Crystal & Space group & Functional & Result & measured \\
\hline
LaPdAuInSb & P4/nmm, no. 129 & r2SCAN meta-GGA & density 9.63 g/cm³; cohesive energy 4.16 eV/atom; states at Fermi level 0.355 per eV per atom & - \\
BiPtSe & P-3m1 & r2SCAN+rVV10 & density 10.38 g/cm³; energy above competing phases 180 meV/atom; cohesive energy 4.00 eV/atom; states at Fermi level 0.47 per eV per atom & - \\
Pb$_2$NiTeO$_6$ & C2/m, no. 12 & r2SCAN meta-GGA & density 9.12 g/cm³; cohesive energy 4.16 eV/atom & - \\
Fe$_3$InTe$_3$ & C2/m, no. 12 & r2SCAN meta-GGA & density 6.69 g/cm³; energy above competing phases 110 meV/atom; cohesive energy 3.43 eV/atom; states at Fermi level 0.28 per eV per atom & - \\
Hg$_5$Ge$_2$Se$_8$ & P-4, no. 81 & r2SCAN meta-GGA & density 6.12 g/cm³; energy above competing phases 74 meV/atom; cohesive energy 2.22 eV/atom & - \\
LaMnSnO & P4/nmm, no. 129 & r2SCAN meta-GGA & density 6.20 g/cm³; cohesive energy 5.04 eV/atom; states at Fermi level 0.233 per eV per atom & - \\
rhombohedral indium zinc sulfide & R3m, no. 160 & r2SCAN meta-GGA & density 4.33 g/cm³; energy above competing phases 69 meV/atom; cohesive energy 3.34 eV/atom & density 4.38 g/cm³ ((III)a layered polytype) \\
ScCo4Ni & F-43m & r2SCAN meta-GGA & density 7.53 g/cm³; cohesive energy 4.69 eV/atom; states at Fermi level 0.917 per eV per atom & - \\
chromium sulfur bromide & Pmmn, no. 59 & r2SCAN+rVV10 & density 4.09 g/cm³; energy above competing phases -3 meV/atom; cohesive energy 3.84 eV/atom & density 4.148 g/cm³ (single crystal, 100 K, single-crystal XRD) \\
Cs2Zn3SnSb4 & P-6m2 & r2SCAN meta-GGA & density 4.33 g/cm³; energy above competing phases 152 meV/atom; cohesive energy 2.12 eV/atom; states at Fermi level 0.30 per eV per atom & - \\
HfFe$_4$Si$_2$ & Pnnm, no. 58 & r2SCAN meta-GGA & density 8.37 g/cm³; cohesive energy 5.28 eV/atom; states at Fermi level 0.42 per eV per atom & - \\
LiMn$_2$SnSe$_4$ & I-42m, no. 121 & DFT (PBE) & density 4.37 g/cm³; energy above competing phases 59 meV/atom; cohesive energy 3.43 eV/atom; states at Fermi level 0.66 per eV per atom & - \\
Co8Pt & P-31m & r2SCAN meta-GGA & density 10.74 g/cm³; cohesive energy 4.83 eV/atom; states at Fermi level 0.92 per eV per atom & - \\
KAg$_3$Se$_2$ & C2/m, no. 12 & r2SCAN meta-GGA & density 5.96 g/cm³; energy above competing phases -8 meV/atom; cohesive energy 2.93 eV/atom & - \\
tetrachloromethane-III & - & r2SCAN+D4 & density 2.04 g/cm³; energy above competing phases -35 meV/atom & - \\
arsenic(III) telluride & C2, no. 5 & rev-vdW-DF2 & density 6.03 g/cm³; energy above competing phases 59 meV/atom; states at Fermi level 0.37 per eV per atom & As2Te3 (C2/m): density 6 g/cm³ (300 K) \\